First-principles data

amorphous InGaZnO_x (In/Ga/Zn molar ratio 4/2/3), Ga atom (bonded to 4 O and 1 H; to 4 O without the defect; 1.87 Å from the defect) at an O vacancy holding two H (charge 0; as two H on metals; the missing O was bonded to 3 In and 1 Zn; nearest metals Zn at 2.1 Å, In at 2.2 Å, In at 2.3 Å, In at 2.5 Å and Zn at 3.1 Å) by r²SCAN (remark: not checked against measurements; a learned potential made the glass; with the core hole its sign may differ) -> Ga 1s binding energy shift without final-state effects, relative to the Ga average in the defect-free film 0.15 eV, initial-state Ga 1s core-level shift (CLS) from the same atom's binding energy in the pristine structure 0.15 eV